Relaxed structures from a DFT study of these cases:
- an O vacancy with 2 N in place of 2 O beside it near the interface of amorphous La2O3 on amorphous SiO2
- an O vacancy near the interface of amorphous La2O3 on amorphous SiO2

They can include metastable forms and reference structures, such as a clean host or a free molecule. Learned potentials proposed many of the starting structures, and made any amorphous part.

A periodic cell (La36N2O121Si35, charge +1, net moment 1 μB), relaxed in r2SCAN:
194
Lattice="11 0 0 0 11 0 0 0 26.0342" pbc="T T T"
Si 1.167 3.939 0.001
La 4.985 10.415 0.135
La 1.344 0.868 0.335
O 4.689 5.771 0.3
O 5.893 8.098 0.328
O 0.958 8.146 0.459
La 8.717 2.971 0.719
O 2.62 3.561 0.692
O 7.436 10.827 0.669
O 10.001 0.42 0.792
La 10.101 6.575 0.841
O 0.049 3.248 0.952
O 3.068 10.578 1.039
La 2.611 6.635 1.502
O 5.46 3.046 1.665
O 8.602 4.989 2.039
La 7.247 8.956 2.518
O 5.379 10.484 2.521
O 0.515 5.943 2.609
O 9.521 8.382 2.561
La 6.255 5.267 2.727
O 1.405 1.093 2.782
O 8.604 2.069 2.82
La 2.943 3.279 3.099
La 10.145 0.118 3.235
O 3.914 5.462 3.296
O 2.572 8.104 3.257
La 3.028 10.427 3.413
La 6.429 1.493 3.499
La 10.125 4.027 3.843
O 6.358 7.414 4.038
La 0.235 7.664 4.168
O 6.499 3.849 4.363
O 8.042 10.331 4.365
O 3.77 1.775 4.614
O 1.387 3.659 4.771
O 0.675 10.021 4.805
O 10.329 1.774 4.929
La 4.037 7.286 5.097
O 10.148 5.62 5.498
La 1.412 1.474 5.749
O 3.521 9.75 5.725
O 6.451 1.384 5.847
O 1.739 7.317 5.929
La 7.574 8.493 6.079
La 5.253 3.544 6.24
La 8.721 0.987 6.403
La 1.494 5.119 6.69
O 3.88 5.423 6.681
O 5.533 8.09 7.048
La 5.096 10.796 7.114
La 1.65 9.287 7.151
O 8.966 3.012 7.524
O 9.088 7.87 7.62
O 7.485 10.301 7.605
O 10.746 0.008 7.697
O 1.604 2.763 7.656
La 8.89 5.5 7.699
O 6.521 4.773 7.897
O 5.091 2.03 8.184
O 0.049 5.211 8.535
O 3.082 10.758 8.469
La 4.925 6.599 8.743
N 2.509 7.349 8.872
La 7.144 2.807 9.122
La 9.354 9.758 9.152
La 10.626 2.755 9.256
La 3.121 2.119 9.358
O 8.852 1.238 9.986
O 8.843 4.355 10.007
La 1.019 6.141 10.348
O 6.81 6.759 10.51
O 0.14 8.614 10.534
O 1.327 3.617 10.606
La 2.429 9.562 10.651
N 3.968 7.743 11.133
O 2.546 0.921 11.162
O 4.061 3.768 11.309
O 6.577 2.705 11.403
O 8.454 9.741 11.391
La 6.305 8.634 11.696
La 8.076 5.303 11.909
La 8.273 1.039 12.187
Si 5.339 3.339 12.219
O 5.801 10.965 12.304
La 1.995 2.638 12.56
O 10.564 6.304 12.559
La 10.154 8.765 12.707
O 10.886 1.641 12.76
La 4.042 6.185 12.839
O 5.869 4.689 12.943
O 1.503 9.545 12.928
O 8.659 3.346 13.244
O 1.817 5.131 13.165
O 4.707 2.218 13.284
O 8.079 7.558 13.348
Si 5.031 0.62 13.545
Si 0.442 5.71 13.793
O 5.607 7.66 13.877
O 3.598 10.953 13.931
O 9.624 10.755 13.965
Si 10.67 0.949 14.217
Si 2.162 10.236 14.212
O 10.572 4.627 14.63
Si 7.054 7.727 14.601
Si 9.343 3.53 14.678
O 1.152 0.423 14.767
O 6.079 0.554 14.803
O 0.85 6.957 14.837
O 10.02 2.123 15.188
O 2.44 9.032 15.29
O 7.244 9.196 15.29
O 3.393 6.452 15.404
O 8.183 4.09 15.705
Si 2.119 7.506 15.695
O 7.37 6.626 15.757
Si 6.649 10.546 15.936
O 5.533 4.854 16.129
Si 7.149 5.149 16.368
Si 4.126 5.507 16.574
O 7.811 0.292 16.778
O 3.02 4.379 16.94
O 5.413 10.205 16.927
O 1.981 7.5 17.312
O 0.874 2.987 17.721
O 4.352 6.501 17.831
O 7.444 5.117 17.978
Si 8.258 1.119 18.078
O 9.857 1.367 18.089
O 7.48 2.536 18.192
Si 2.309 3.579 18.157
Si 3.211 7.527 18.39
Si 5.139 9.918 18.485
O 3.32 2.384 18.555
O 3.84 8.981 18.595
Si 10.672 2.602 18.743
O 9.634 3.842 18.939
Si 8.007 3.904 18.894
O 6.472 9.206 19.12
O 4.801 0.299 19.272
O 7.904 0.351 19.449
O 1.945 4.537 19.42
Si 3.693 1.363 19.751
O 2.691 7.007 19.805
Si 7.572 9.921 20.08
O 0.294 2.201 20.192
O 2.369 0.576 20.253
O 8.988 9.159 20.338
O 7.458 3.992 20.421
Si 2.465 5.588 20.527
Si 1.023 1.03 21.046
O 4.282 2.277 20.962
O 3.875 4.971 21.044
O 10.982 10.808 21.148
O 0.334 8.22 21.309
Si 10.234 9.402 21.378
O 6.78 10.161 21.468
Si 4.295 3.635 21.834
O 1.45 5.91 21.761
Si 7.332 3.783 22.01
Si 1.321 7.441 22.339
O 2.874 7.982 22.355
O 1.512 1.579 22.492
O 7.894 2.338 22.533
O 5.763 3.837 22.465
O 8.058 4.99 22.788
O 9.56 9.412 22.841
Si 6.266 10.04 22.957
O 3.285 3.499 23.102
O 4.738 9.585 23.197
Si 3.866 8.263 23.581
O 6.309 0.489 23.691
Si 2.306 2.313 23.693
O 7.164 8.978 23.776
Si 7.49 1.604 23.93
O 0.821 7.687 23.857
O 4.883 7.079 23.997
Si 8.744 8.669 23.987
O 8.972 7.086 24.064
Si 8.296 5.61 24.259
O 8.755 0.807 24.587
O 1.161 3.027 24.631
O 3.267 1.499 24.706
O 0.96 10.237 24.783
O 6.933 2.645 25.008
O 3.046 8.583 24.951
O 6.885 5.861 25.065
Si 1.352 8.733 25.053
O 9.242 4.795 25.226
O 9.154 9.258 25.442
Si 5.597 6.793 25.456
La 4.77 3.472 25.605
O 1.09 5.513 25.878
Si 8.839 10.803 25.914

A periodic cell (La36N2O121Si35, charge -1, net moment 1 μB), relaxed in r2SCAN:
194
Lattice="11 0 0 0 11 0 0 0 26.0342" pbc="T T T"
Si 1.342 3.884 0.049
La 4.886 10.447 0.038
O 5.68 8.083 0.2
O 0.923 8.209 0.305
La 1.322 0.85 0.468
O 7.39 10.822 0.497
La 8.698 2.971 0.746
O 9.954 0.416 0.771
O 2.717 3.342 0.797
O 0.103 3.278 0.899
La 10.312 6.451 0.882
O 3.005 10.428 1.069
La 2.801 7.042 1.346
O 6.088 3.257 1.5
O 8.781 4.975 2.125
La 7.249 8.971 2.383
O 5.38 10.552 2.38
O 0.897 6.101 2.544
O 9.519 8.298 2.527
O 8.601 2.022 2.802
La 6.489 5.294 2.789
O 4.126 5.753 2.833
O 1.276 0.846 2.883
La 10.046 0.01 3.267
La 2.774 3.844 3.299
La 6.357 1.52 3.432
O 2.73 8.303 3.351
La 3.164 10.629 3.459
O 6.44 7.458 3.929
O 3.979 2.067 3.989
La 9.714 3.926 4.137
La 0.209 7.567 4.222
O 7.888 10.297 4.236
O 6.963 3.959 4.5
O 1.033 3.68 4.798
La 4.049 7.165 4.898
O 10.157 1.67 4.976
O 0.247 9.806 4.969
O 3.629 4.917 5.489
O 9.948 5.81 5.527
La 1.302 1.509 5.718
O 6.268 1.378 5.762
O 1.831 7.377 6.044
La 7.524 8.52 5.957
O 2.941 10.73 6.071
La 5.368 3.509 6.236
La 8.492 1.071 6.401
O 5.331 8.338 6.61
La 1.499 5.125 6.773
La 1.329 9.402 7.129
O 7.485 10.318 7.436
O 1.605 2.752 7.645
O 8.817 3.047 7.633
La 5.016 10.604 7.626
O 8.987 7.951 7.726
O 10.612 0.235 7.828
La 8.787 5.597 7.763
O 6.431 4.837 7.869
O 5.085 2.052 8.317
O 10.883 5.127 8.546
O 3.096 9.28 8.646
N 2.825 5.475 8.857
La 4.508 7.197 8.91
La 10.665 2.577 9.089
La 9.097 9.812 9.165
La 7.063 3.001 9.318
La 3.227 3.082 9.357
O 5.88 9.286 9.519
O 8.844 1.347 10.077
O 8.503 4.658 10.183
La 1.098 5.965 10.32
O 0.24 8.73 10.571
O 1.102 3.651 10.714
O 2.481 1.203 10.768
La 2.557 9.771 10.899
N 3.839 7.678 11.214
O 8.472 9.828 11.489
O 6.524 2.419 11.637
O 4.141 3.789 11.577
La 6.164 8.921 11.648
La 8.19 5.319 12.232
La 8.484 1.098 12.268
O 4.76 10.696 12.356
La 1.987 2.55 12.502
Si 5.396 3.228 12.456
O 10.598 6.249 12.695
La 10.23 8.772 12.674
La 4.131 6.128 12.818
O 0.021 1.44 13.074
O 6.036 4.541 13.146
O 1.882 5.033 13.225
O 1.508 9.709 13.159
O 8.87 3.317 13.307
O 8.163 7.588 13.366
O 4.632 2.166 13.491
Si 4.725 0.539 13.7
Si 0.531 5.629 13.866
O 5.652 7.651 13.909
O 9.51 10.683 14.111
O 3.346 0.223 14.511
Si 10.613 0.782 14.506
O 6.111 0.295 14.567
Si 7.104 7.715 14.585
Si 2.056 10.222 14.569
Si 9.463 3.472 14.787
O 10.708 4.535 14.765
O 0.934 6.866 14.916
O 0.894 0.122 15.298
O 9.979 2.044 15.377
O 3.491 6.367 15.443
O 2.521 8.919 15.439
O 7.326 9.104 15.421
O 8.251 4.049 15.727
O 7.43 6.556 15.693
Si 2.203 7.381 15.767
Si 6.689 10.5 15.868
O 5.621 4.751 16.182
Si 7.222 5.12 16.365
Si 4.214 5.413 16.594
O 7.787 0.386 16.675
O 5.426 10.259 16.863
O 3.092 4.297 16.953
O 2.051 7.312 17.385
O 0.949 2.881 17.735
O 4.461 6.395 17.862
Si 8.261 1.14 18.015
O 7.571 5.159 17.966
O 9.871 1.315 18.13
O 7.544 2.584 18.16
Si 2.358 3.532 18.174
Si 3.317 7.419 18.408
Si 5.167 9.88 18.402
O 3.896 8.905 18.504
O 3.387 2.377 18.632
Si 10.731 2.538 18.755
O 9.736 3.816 18.911
Si 8.112 3.931 18.869
O 6.508 9.156 19.007
O 4.817 0.223 19.24
O 7.823 0.351 19.347
O 1.944 4.542 19.384
Si 3.749 1.296 19.775
O 2.866 6.938 19.856
Si 7.579 9.905 19.976
O 0.355 2.166 20.214
O 9.027 9.2 20.196
O 2.412 0.521 20.251
O 7.575 4.049 20.387
Si 2.503 5.525 20.537
O 4.39 2.145 21.002
Si 1.087 0.992 21.072
O 3.842 4.804 21.074
O 0.029 10.784 21.143
O 0.298 8.184 21.178
Si 10.232 9.395 21.29
O 6.801 10.093 21.371
O 1.482 5.925 21.74
Si 4.379 3.513 21.864
Si 7.432 3.8 21.97
Si 1.313 7.483 22.236
O 2.826 8.117 22.215
O 8.011 2.348 22.432
O 5.86 3.837 22.38
O 1.62 1.521 22.505
O 9.511 9.397 22.723
O 8.139 4.989 22.779
Si 6.281 10.083 22.867
O 4.724 9.7 23.062
O 3.463 3.321 23.183
Si 3.847 8.376 23.424
O 6.369 0.552 23.532
O 0.793 7.773 23.734
O 7.143 9.026 23.731
Si 7.563 1.636 23.835
Si 2.431 2.165 23.763
O 4.892 7.196 23.751
Si 8.726 8.69 23.92
O 8.96 7.116 23.976
Si 8.293 5.654 24.248
O 8.808 0.823 24.497
O 1.327 2.951 24.671
O 0.951 10.349 24.7
O 3.36 1.305 24.765
O 3.022 8.663 24.8
O 7.001 2.698 24.877
Si 1.316 8.834 24.922
O 6.838 5.927 24.951
Si 5.494 6.813 25.242
O 9.208 4.88 25.273
O 9.177 9.29 25.347
La 4.865 3.487 25.689
Si 8.835 10.825 25.828
O 1.346 5.457 25.88
O 4.489 5.764 25.93

A periodic cell (La36N2O121Si35, charge -3, net moment 1 μB), relaxed in r2SCAN:
194
Lattice="11 0 0 0 11 0 0 0 26.0342" pbc="T T T"
Si 1.347 3.927 0.019
La 4.851 10.497 0.142
O 5.73 8.017 0.321
O 0.919 8.211 0.337
La 1.354 0.898 0.501
O 7.429 10.781 0.575
O 9.984 0.428 0.771
La 8.711 3.024 0.781
O 2.683 3.345 0.788
O 0.098 3.338 0.859
La 10.332 6.442 0.928
O 2.938 10.384 1.134
La 2.841 7.061 1.374
O 6.269 3.382 1.479
O 8.819 4.973 2.2
O 9.493 8.247 2.499
La 7.213 8.98 2.455
O 5.356 10.49 2.508
O 0.941 6.137 2.579
La 6.45 5.389 2.688
O 8.569 2.005 2.812
O 1.26 0.959 2.902
O 4.081 5.707 2.872
La 10.034 0.022 3.268
La 6.255 1.609 3.276
La 2.616 3.824 3.323
O 2.838 8.308 3.357
La 3.083 10.624 3.525
O 3.994 2.18 4.032
O 6.397 7.475 3.993
La 0.094 7.53 4.23
La 9.475 3.873 4.309
O 6.873 4.071 4.437
O 7.984 10.155 4.401
O 0.39 9.806 4.808
O 0.876 3.644 4.856
La 4.02 7.115 4.917
O 10.036 1.575 5.02
O 3.522 4.863 5.481
O 6.353 1.462 5.613
O 9.789 5.845 5.57
La 1.16 1.449 5.828
O 1.77 7.307 5.959
La 7.507 8.476 6.016
La 5.311 3.491 6.127
O 2.907 10.735 6.112
La 8.396 0.977 6.462
O 5.289 8.225 6.74
La 1.446 5.097 6.752
La 1.224 9.292 7.083
O 8.772 3.145 7.489
O 9.335 8.106 7.519
O 7.369 10.22 7.588
O 10.674 0.207 7.687
O 1.504 2.767 7.695
La 4.856 10.477 7.683
La 8.808 5.734 7.835
O 6.348 4.914 7.93
O 5.058 2.014 8.199
O 10.87 5.224 8.569
O 2.928 9.149 8.562
N 2.879 5.389 8.744
La 4.561 6.961 8.894
La 10.57 2.802 9.118
La 9.307 9.806 9.139
La 7.012 3.012 9.183
La 3.211 3.019 9.293
O 5.279 9.419 9.795
O 8.87 1.32 9.935
O 8.646 4.404 10.175
La 1.295 6.043 10.356
O 0.232 8.836 10.511
O 1.167 3.663 10.712
O 2.604 1.158 10.761
La 2.776 9.685 10.832
N 3.393 7.303 11.159
O 6.515 2.342 11.513
O 4.167 3.769 11.53
O 8.481 9.89 11.458
La 6.342 8.913 11.627
La 8.545 1.167 12.138
La 8.258 5.354 12.106
Si 5.439 3.183 12.367
La 2.05 2.501 12.457
O 4.8 10.54 12.477
La 10.296 8.784 12.592
O 10.699 6.244 12.669
La 4.168 6.061 12.822
O 0.02 1.488 13.03
O 6.119 4.475 13.058
O 1.564 9.76 13.104
O 8.871 3.357 13.276
O 1.927 4.939 13.342
O 4.682 2.12 13.414
O 8.259 7.591 13.391
Si 4.748 0.51 13.725
O 5.726 7.663 13.838
Si 0.569 5.61 13.878
O 9.505 10.714 14.042
Si 10.599 0.812 14.448
O 3.346 0.278 14.536
Si 2.061 10.264 14.53
O 6.106 0.336 14.645
Si 7.157 7.716 14.562
Si 9.446 3.497 14.759
O 10.66 4.59 14.789
O 0.963 6.866 14.922
O 0.878 0.148 15.248
O 9.97 2.066 15.34
O 2.508 8.963 15.424
O 7.344 9.104 15.414
O 3.529 6.431 15.454
O 8.225 4.033 15.722
O 7.426 6.563 15.699
Si 2.219 7.422 15.755
Si 6.702 10.485 15.887
O 5.61 4.769 16.175
Si 7.216 5.121 16.352
Si 4.218 5.455 16.597
O 7.802 0.35 16.714
O 5.446 10.207 16.886
O 3.085 4.351 16.958
O 2.069 7.359 17.38
O 0.959 2.909 17.711
O 4.47 6.42 17.88
Si 8.277 1.133 18.03
O 7.551 5.149 17.961
O 9.885 1.327 18.106
O 7.546 2.57 18.169
Si 2.364 3.559 18.166
Si 3.317 7.439 18.422
Si 5.182 9.882 18.432
O 3.397 2.396 18.596
O 3.905 8.918 18.562
Si 10.736 2.559 18.719
O 9.738 3.834 18.864
Si 8.112 3.928 18.862
O 6.518 9.173 19.058
O 4.829 0.251 19.228
O 7.869 0.357 19.38
O 1.95 4.539 19.4
Si 3.756 1.325 19.754
O 2.84 6.942 19.856
Si 7.594 9.921 20.025
O 2.414 0.555 20.224
O 0.348 2.188 20.18
O 9.032 9.19 20.23
O 7.613 4.036 20.39
Si 2.496 5.534 20.555
Si 1.08 1.018 21.043
O 4.397 2.181 20.967
O 3.846 4.83 21.087
O 0.035 10.799 21.096
O 0.324 8.207 21.21
Si 10.249 9.41 21.313
O 6.812 10.137 21.408
O 1.466 5.929 21.749
Si 4.391 3.529 21.866
Si 7.458 3.778 21.979
O 5.88 3.842 22.349
Si 1.324 7.485 22.279
O 2.855 8.068 22.263
O 8.015 2.311 22.421
O 1.583 1.567 22.467
O 9.532 9.459 22.742
O 8.179 4.957 22.783
Si 6.278 10.101 22.909
O 4.731 9.677 23.063
O 3.475 3.307 23.168
Si 3.858 8.366 23.489
O 6.344 0.576 23.561
Si 2.4 2.183 23.744
O 7.162 9.05 23.747
O 0.791 7.789 23.762
Si 7.575 1.63 23.854
O 8.98 7.135 23.86
O 4.887 7.193 23.859
Si 8.746 8.709 23.922
Si 8.332 5.681 24.231
O 8.788 0.773 24.508
O 1.317 3.017 24.625
O 3.277 1.268 24.719
O 0.927 10.361 24.724
O 3.006 8.687 24.832
O 7.068 2.745 24.856
O 6.9 5.98 24.936
Si 1.305 8.855 24.965
O 9.259 4.94 25.268
Si 5.532 6.774 25.333
O 9.197 9.27 25.36
La 4.87 3.314 25.756
O 1.38 5.502 25.871
Si 8.851 10.805 25.866
O 4.581 5.687 26.029

A periodic cell (La36N2O121Si35, charge +4), relaxed in r2SCAN:
194
Lattice="11 0 0 0 11 0 0 0 26.0342" pbc="T T T"
O 4.623 5.873 0.299
O 5.845 8.188 0.262
La 1.275 0.865 0.372
O 0.836 8.175 0.414
O 7.336 10.972 0.545
O 2.653 3.413 0.622
La 10.215 6.374 0.619
La 8.647 2.975 0.682
O 9.897 0.479 0.819
O 0.023 3.416 0.919
O 2.98 10.513 1.052
La 2.639 6.918 1.425
O 5.527 3.257 1.632
O 8.642 5.102 1.981
La 7.178 9.145 2.298
O 0.571 6.069 2.536
O 5.351 10.636 2.457
La 6.307 5.381 2.701
O 1.377 1.188 2.829
O 8.577 2.237 2.834
La 3.009 3.562 2.971
O 9.396 8.757 3.124
O 3.938 5.716 3.24
La 10.06 0.241 3.284
O 2.536 8.292 3.287
La 3.09 10.617 3.386
La 6.346 1.623 3.501
La 10.16 4.151 3.719
O 6.352 7.623 3.847
La 0.265 7.764 4.141
O 3.811 2.038 4.429
O 6.446 4.001 4.433
O 7.896 10.729 4.355
O 1.432 3.87 4.683
O 0.649 10.208 4.903
O 10.317 2.013 4.965
La 4.074 7.487 4.954
La 1.488 1.702 5.535
O 10.224 5.729 5.496
La 7.759 8.72 5.693
O 3.516 10.051 5.808
O 6.277 1.521 5.924
O 1.751 7.544 6.088
La 8.541 1.323 6.306
La 5.187 3.59 6.26
La 1.504 5.248 6.605
O 3.895 5.684 6.669
O 5.692 8.318 6.684
La 1.556 9.659 6.969
La 5.181 10.696 7.416
O 1.865 2.914 7.535
O 9.114 8.039 7.498
O 7.664 10.463 7.463
La 9.018 5.691 7.645
O 10.745 0.396 7.747
O 8.939 3.229 7.718
O 6.572 5.049 7.855
La 5.144 6.805 8.348
O 5.232 2.217 8.383
O 0.133 5.216 8.589
O 3.007 10.85 8.597
La 9.335 9.926 8.932
La 10.811 2.573 8.952
La 7.188 3.159 9.323
La 3.21 2.214 9.392
O 5.147 9.047 9.676
O 9.004 1.435 10.02
O 8.355 5.071 10.29
La 1.026 5.843 10.604
O 0.652 8.316 10.563
O 1.255 3.474 10.679
N 3.61 6.419 10.651
La 2.87 9.77 10.732
N 4.798 6.622 10.879
O 2.579 0.9 11.189
O 8.549 9.692 11.208
O 6.585 2.306 11.515
O 4.106 3.535 11.457
La 6.394 8.782 11.541
La 8.562 1.027 12.165
Si 5.386 3.02 12.315
O 4.99 10.435 12.327
La 8.202 5.248 12.44
La 10.378 8.688 12.567
La 1.991 2.474 12.671
O 10.632 6.146 12.724
O 10.993 1.34 12.96
O 5.96 4.37 13.04
O 1.692 9.473 13.013
La 4.167 5.835 13.142
O 8.886 3.196 13.261
O 1.855 4.93 13.291
O 8.208 7.625 13.261
O 4.706 1.953 13.376
Si 4.84 0.339 13.655
O 5.734 7.542 13.719
O 9.566 10.507 13.944
Si 0.506 5.523 13.967
O 3.435 0.026 14.39
Si 10.628 0.635 14.393
Si 2.132 10.055 14.448
Si 7.153 7.648 14.518
O 6.184 0.157 14.567
Si 9.425 3.3 14.784
O 10.642 4.407 14.771
O 0.899 6.749 14.991
O 0.959 0.001 15.09
O 9.97 1.857 15.288
O 7.487 6.338 15.437
O 2.506 8.799 15.406
O 3.468 6.299 15.514
O 7.287 8.955 15.451
O 8.168 3.853 15.662
Si 2.161 7.302 15.849
Si 6.687 10.382 15.921
O 5.57 4.747 16.13
Si 7.201 4.995 16.303
O 7.789 0.252 16.72
Si 4.183 5.349 16.704
O 5.392 10.166 16.863
O 3.062 4.232 17.001
O 2.02 7.26 17.448
O 0.872 2.881 17.734
O 7.546 5.072 17.886
O 4.424 6.338 17.949
Si 8.228 1.057 18.057
O 9.831 1.276 18.107
O 7.481 2.496 18.163
Si 2.277 3.501 18.228
Si 5.126 9.84 18.425
Si 3.28 7.383 18.491
O 3.855 8.866 18.531
O 3.29 2.345 18.705
Si 10.67 2.496 18.764
Si 8.033 3.858 18.865
O 9.65 3.751 18.956
O 6.468 9.123 19.027
O 4.773 0.204 19.225
O 7.827 0.286 19.41
O 1.851 4.548 19.398
Si 3.685 1.236 19.807
O 2.804 6.926 19.935
Si 7.52 9.846 20.034
O 0.322 2.104 20.201
O 2.365 0.428 20.282
O 8.937 9.11 20.331
O 7.43 4.02 20.362
Si 2.427 5.495 20.574
Si 1.023 0.919 21.06
O 4.316 2.074 21.057
O 3.78 4.751 21.052
O 10.949 10.732 21.168
O 0.258 8.137 21.29
Si 10.178 9.338 21.37
O 6.668 10.05 21.396
O 1.443 5.87 21.818
Si 4.293 3.471 21.86
Si 7.316 3.826 21.952
Si 1.269 7.418 22.33
O 5.757 3.803 22.439
O 2.791 8.043 22.357
O 1.538 1.471 22.501
O 7.936 2.413 22.493
O 7.975 5.085 22.721
O 9.514 9.359 22.844
Si 6.222 10.037 22.908
O 3.353 3.335 23.19
O 4.682 9.642 23.25
O 6.339 0.512 23.576
Si 3.792 8.309 23.57
Si 2.327 2.159 23.722
O 0.744 7.691 23.847
O 7.102 8.978 23.753
Si 7.491 1.645 23.853
O 4.808 7.119 23.971
Si 8.674 8.683 24.008
Si 8.195 5.622 24.22
O 8.899 7.1 24.186
O 8.772 0.885 24.535
O 1.173 2.916 24.633
O 3.253 1.313 24.752
O 0.864 10.28 24.78
O 2.958 8.615 24.949
O 6.888 2.648 24.955
O 6.779 5.841 25.041
Si 1.256 8.773 25.007
O 9.156 4.749 25.136
Si 5.54 6.862 25.422
La 4.81 3.615 25.526
O 9.061 9.321 25.458
O 1.264 5.484 25.79
Si 8.777 10.891 25.856
Si 1.235 3.904 25.979
La 4.83 10.561 25.997

A periodic cell (La36N2O121Si35, charge -2), relaxed in r2SCAN:
194
Lattice="11 0 0 0 11 0 0 0 26.0342" pbc="T T T"
Si 1.337 3.89 0.032
La 4.844 10.444 0.098
O 5.657 8.075 0.216
O 0.924 8.202 0.331
La 1.281 0.876 0.485
O 7.362 10.804 0.511
O 9.929 0.4 0.789
La 8.684 2.98 0.761
O 2.69 3.325 0.799
O 0.083 3.287 0.854
La 10.303 6.434 0.911
O 2.956 10.482 1.099
La 2.81 7.006 1.383
O 6.114 3.221 1.478
O 8.763 4.941 2.159
La 7.189 8.929 2.402
O 5.348 10.532 2.395
O 9.448 8.219 2.486
O 0.889 6.128 2.575
O 8.59 2.006 2.793
La 6.442 5.269 2.764
O 4.079 5.646 2.837
O 1.224 0.932 2.885
La 10.011 0.004 3.295
La 2.659 3.741 3.35
O 2.93 8.308 3.308
La 6.347 1.479 3.446
La 3.071 10.648 3.516
O 4.016 2.045 3.946
O 6.404 7.41 3.949
La 0.036 7.489 4.247
La 9.544 3.836 4.261
O 7.857 10.21 4.263
O 6.917 3.935 4.47
O 0.342 9.758 4.807
O 0.901 3.589 4.869
La 4.028 7.093 4.898
O 9.975 1.564 5.061
O 3.561 4.806 5.459
O 9.791 5.803 5.539
O 6.306 1.371 5.761
La 1.112 1.421 5.911
O 1.782 7.275 5.909
La 7.485 8.538 5.986
O 2.877 10.747 6.102
La 5.343 3.494 6.213
La 8.423 1.052 6.624
O 5.293 8.273 6.684
La 1.474 5.077 6.767
La 1.262 9.249 7.07
O 9.289 8.085 7.478
O 8.788 3.189 7.555
O 7.385 10.216 7.6
O 10.682 0.151 7.658
O 1.48 2.776 7.744
La 4.889 10.542 7.674
La 8.809 5.729 7.79
O 6.382 4.913 7.87
O 5.076 2.064 8.266
O 10.884 5.274 8.569
O 2.952 9.14 8.552
N 2.899 5.418 8.729
La 4.553 7.031 8.893
La 9.334 9.771 9.13
La 10.576 2.892 9.226
La 3.207 3.054 9.34
La 7.013 3.091 9.272
O 5.269 9.535 9.804
O 8.857 1.324 9.901
O 8.721 4.397 10.25
La 1.309 6.118 10.356
O 0.218 8.76 10.493
O 2.573 1.199 10.781
O 1.194 3.736 10.758
La 2.816 9.738 10.832
N 3.43 7.346 11.145
O 8.514 9.853 11.428
O 6.53 2.338 11.564
O 4.194 3.781 11.553
La 6.346 8.988 11.637
La 8.564 1.16 12.125
La 8.291 5.354 12.18
Si 5.456 3.195 12.407
La 2.065 2.537 12.505
O 4.751 10.566 12.488
La 10.328 8.795 12.614
O 10.734 6.265 12.658
La 4.192 6.088 12.816
O 0.036 1.501 13.036
O 6.139 4.495 13.082
O 1.585 9.779 13.093
O 8.859 3.318 13.293
O 4.682 2.142 13.449
O 1.96 4.964 13.359
O 8.31 7.602 13.408
Si 4.739 0.527 13.746
O 5.769 7.68 13.8
Si 0.59 5.623 13.877
O 9.505 10.732 14.021
Si 10.606 0.818 14.45
Si 2.071 10.269 14.531
O 3.341 0.302 14.563
O 6.114 0.33 14.632
Si 7.186 7.729 14.559
Si 9.453 3.487 14.767
O 10.662 4.589 14.753
O 0.968 6.873 14.929
O 0.869 0.128 15.248
O 9.993 2.067 15.357
O 2.527 8.962 15.408
O 7.359 9.113 15.415
O 3.546 6.435 15.454
O 8.241 4.043 15.725
O 7.426 6.564 15.686
Si 2.233 7.425 15.755
Si 6.712 10.495 15.884
O 5.621 4.768 16.187
Si 7.227 5.127 16.355
Si 4.226 5.452 16.601
O 7.813 0.361 16.709
O 5.45 10.22 16.876
O 3.086 4.349 16.951
O 2.078 7.366 17.377
O 0.967 2.893 17.731
O 4.472 6.414 17.887
Si 8.284 1.144 18.028
O 7.577 5.164 17.96
O 9.893 1.324 18.132
O 7.562 2.586 18.157
Si 2.369 3.561 18.166
Si 3.324 7.443 18.421
Si 5.187 9.888 18.421
O 3.413 2.413 18.613
O 3.914 8.922 18.557
Si 10.748 2.553 18.749
O 9.751 3.831 18.896
Si 8.126 3.938 18.861
O 6.526 9.176 19.039
O 4.839 0.255 19.222
O 7.853 0.374 19.376
O 1.944 4.552 19.389
Si 3.767 1.327 19.754
O 2.843 6.952 19.857
Si 7.592 9.931 20.006
O 2.427 0.55 20.222
O 0.363 2.183 20.213
O 9.033 9.212 20.22
O 7.6 4.045 20.383
Si 2.496 5.539 20.544
O 4.403 2.171 20.984
Si 1.104 1.005 21.059
O 3.84 4.825 21.077
O 0.056 10.788 21.125
O 0.29 8.187 21.206
Si 10.241 9.412 21.309
O 6.804 10.134 21.39
O 1.475 5.93 21.75
Si 4.389 3.532 21.859
Si 7.446 3.797 21.967
O 2.817 8.12 22.231
Si 1.306 7.484 22.263
O 8.003 2.337 22.431
O 5.871 3.862 22.357
O 1.638 1.522 22.493
O 9.52 9.449 22.74
O 8.162 4.981 22.773
Si 6.274 10.095 22.885
O 4.719 9.698 23.055
O 3.479 3.321 23.175
Si 3.836 8.386 23.442
O 6.352 0.56 23.554
O 7.143 9.023 23.721
Si 7.551 1.642 23.847
Si 2.44 2.171 23.759
O 4.867 7.195 23.768
O 0.793 7.77 23.76
O 8.979 7.129 23.911
Si 8.729 8.703 23.914
Si 8.309 5.676 24.231
O 8.785 0.822 24.519
O 1.333 2.973 24.642
O 0.93 10.346 24.714
O 3.356 1.309 24.763
O 3.016 8.686 24.817
O 6.994 2.728 24.861
O 6.86 5.98 24.924
Si 1.308 8.838 24.954
Si 5.495 6.811 25.249
O 9.208 4.909 25.272
O 9.158 9.283 25.353
La 4.844 3.449 25.721
Si 8.807 10.815 25.849
O 1.355 5.463 25.881
O 4.527 5.734 25.945
